MoRuHg in I4mm, on the lattice of MoRuAu by r²SCAN (remark: without LO-TO splitting) -> highest-frequency Γ mode without LO–TO splitting 240 1/cm
TiRhAl2 in P-6m2 by PBEsol (remark: without LO-TO splitting) -> highest-frequency Γ mode without LO–TO splitting 348 1/cm